Relaxed structures from a DFT study of the reaction SiH3CH3* → CH3* + SiH3* on Si-terminated C54-TiSi2(111) precovered with 10.3 CH3 per nm²

They can include metastable forms and reference structures, such as a clean host or a free molecule. Learned potentials proposed many of the starting structures, and made any amorphous part.

A slab (C14H42Si48Ti24), relaxed in rev-vdW-DF2 with the first 30 atoms held:
128
Lattice="11.8869 0 0 -3.2621 11.4608 0 0 0 27.5" pbc="T T F"
Si 0.07 2.651 6
Si 6.014 2.651 6
Si 2.945 6.471 6
Si 8.889 6.471 6
Si -0.123 10.292 6
Si 5.82 10.292 6
Si 3.042 1.896 6.934
Si 8.986 1.896 6.934
Si -0.026 5.716 6.934
Si 5.917 5.716 6.934
Si 2.849 9.536 6.934
Si 8.792 9.536 6.934
Ti 5.072 0.384 7.256
Ti 11.016 0.384 7.256
Ti 2.004 4.204 7.256
Ti 7.947 4.204 7.256
Ti -1.065 8.024 7.256
Ti 4.879 8.024 7.256
Ti -0.968 3.448 8.19
Ti 4.975 3.448 8.19
Ti 1.907 7.269 8.19
Ti 7.85 7.269 8.19
Ti -1.162 11.089 8.19
Ti 4.782 11.089 8.19
Si 1.062 1.936 8.512
Si 7.005 1.936 8.512
Si 3.937 5.757 8.512
Si 9.88 5.757 8.512
Si 0.868 9.577 8.512
Si 6.812 9.577 8.512
Si 3.975 1.226 9.427
Si 0.955 5.03 9.406
Si 3.836 8.838 9.444
Si 9.887 1.218 9.481
Si 6.854 5.077 9.49
Si -2.11 8.84 9.454
Si 2.688 11.079 9.644
Si 2.912 3.464 9.682
Si -0.147 7.231 9.653
Si 8.64 11.07 9.719
Si 8.832 3.494 9.757
Si 5.869 7.302 9.855
Si -0.034 2.676 10.461
Si 5.914 2.698 10.528
Si 2.94 6.544 10.515
Si 8.833 6.438 10.715
Si 5.681 10.301 10.714
Si -0.249 10.352 10.686
Ti 1.748 8.749 11.034
Ti 1.956 1.205 11.068
Ti -0.939 4.956 11.119
Ti 7.82 8.818 11.126
Ti 4.875 4.986 11.169
Ti 7.954 1.179 11.255
Ti 4.926 0.454 11.786
Ti -1.094 8.058 11.804
Ti 10.871 0.464 11.9
Ti 1.943 4.2 11.873
Ti 7.706 4.316 11.958
Si 0.95 6.502 12.023
Ti 4.65 8.028 11.956
Si 3.544 10.276 12.149
Si 3.889 2.705 12.322
Si 9.741 2.887 12.356
Si -2.247 10.309 12.4
Si 6.218 2.409 13.047
Si 0.166 2.635 12.967
H -1.238 5.354 13.101
Si 3.106 6.304 13.107
Si 8.305 6.797 13.079
C -0.555 6.244 13.222
H 3.482 0.472 13.302
C 9.197 0.544 13.326
H 8.08 0.591 13.324
Si 5.993 6.048 13.32
Si 6.68 8.433 13.389
H 6.177 10.926 13.41
H -1.214 7.111 13.533
Si 0.2 9.377 13.506
C 3.834 9.597 13.936
H 8.148 4.235 14.02
H 4.256 8.553 14.003
C 0.657 11.158 13.988
C 3.128 3.177 14.05
C 9.049 3.565 14.058
H 2.242 3.856 14.07
H 1.753 11.291 14.081
H -0.017 6.029 14.158
C -2.663 10.964 14.195
H 11.55 0.086 14.283
H 9.495 1.044 14.259
H 2.836 9.482 14.379
H 1.391 0.156 14.583
H 2.813 2.258 14.562
H 3.894 3.68 14.649
H 9.819 4.165 14.555
H 4.462 10.219 14.585
H 8.749 2.756 14.734
C 0.093 2.772 14.921
C 9.001 6.832 14.904
H -2.775 10.093 14.858
C 6.258 2.079 14.966
C 2.821 6.327 15.025
H 0.248 11.437 14.972
H 9.707 6.029 15.141
H 9.502 7.792 15.101
H 6.84 1.163 15.164
C 5.878 5.55 15.178
H 1.739 6.287 15.215
C 6.673 9.023 15.222
H 5.237 1.909 15.337
H 11.062 2.307 15.309
H 0.114 3.824 15.25
C 0.319 8.697 15.306
H 6.511 10.107 15.295
H 0.947 2.264 15.387
H 5.182 4.721 15.35
H 6.702 2.898 15.546
H 6.862 5.202 15.523
H 3.203 7.253 15.48
H 0.115 7.631 15.451
H 3.273 5.479 15.551
H 8.154 6.744 15.595
H 7.614 8.797 15.733
H 5.573 6.386 15.823
H 5.858 8.528 15.771
H 1.288 8.928 15.777
H -0.447 9.261 15.871
